Simulation summary

| crystal | symmetry | case | theory | Fermi velocity averaged over the Fermi surface [×10⁵ m/s] |
|---|---|---|---|---|
| PbTa3S6 | P63/mcm | r2SCAN structure | r2SCAN + spin-orbit coupling | 4.00 |
| Ca1 In4 Ir1 | No. 51 | crystal structure from r²SCAN, cell edges b, c, a in order of increasing length | PBEsol | 7.12 |
| Cs1 Cu4 Se3 | No. 123 | r²SCAN geometry | HSE06 | 3.91 |
| Pd5CdSe | P4/mmm | r2SCAN structure | PBEsol | 4.79 |